First-principles data

crystal; case; functional; remark; result
H-terminated Ge(111) surface, one H atop each top Ge atom, after F substitution of 4.8 H nm⁻²; removal of one surface atom as GeF4(g), A = 1.25 nm² per surface cell; HSE06//r²SCAN+rVV10; "not checked against measurements; an upper bound; its electronic state is in doubt"; removal energy (at the easiest site found, with any ligands taken from the surface) 4.31 eV
amorphous 1:1:2 indium-gallium-zinc oxide; mean spectrum of 8 random O atoms, undefected host, quenched structure no. 6, broadening width 1 eV, energies corrected to reproduce the experimental peak in ZnO; LAK with a full core hole on r²SCAN geometries; "such values missed their lab check; a learned potential made the glass"; "onset of the O K-edge absorption (where the cross-section reaches 0.25 Mb) 531.86 eV; centroid of the O K-edge absorption (over 528 to 548 eV) 538.55 eV; peak energy of the O K-edge absorption (the only peak) 534.0 eV"
the reaction SiBrI* → SiI* + Br* on Si-terminated ZrSi2(021) (axes c < a < b); -; harmonic transition-state theory on optB88-vdW//rev-vdW-DF2; the same calculation in rev-vdW-DF2 missed its lab check on barriers; "log10 of the forward rate constant in s⁻¹ (200 °C) 10.7; log10 of the forward rate constant in s⁻¹ (300 °C) 11.0; log10 of the forward rate constant in s⁻¹ (400 °C) 11.2; log10 of the backward rate constant in s⁻¹ (300 °C, per site at unit coverages) 3.4"
Ga_Si in the vicinity of the Si4O5N2/Si(001) interface; 1.6 Å into the amorphous Si4O5N2 from interface 2, at a site bonded to 1 N + 3 O, Fermi level at the VBM of Si, against α-Ga and Si; HSE; "one site in one model; a hybrid's energy for a metal is a doubtful reference; not checked against measurements"; formation energy (charge -1) 3.77 eV